1. Y$_4$Hf$_2$ZrO$_{12}$ (space group P1, no. 1): r²SCAN-L (remark: doubtful: it includes the strain energy of another functional's geometry) ΔE$_{mix}$ vs. P$\bar{1}$ Y$_4$Zr$_3$O$_{12}$ and P$\bar{1}$ Y$_4$Hf$_3$O$_{12}$ -1.588 meV atom⁻¹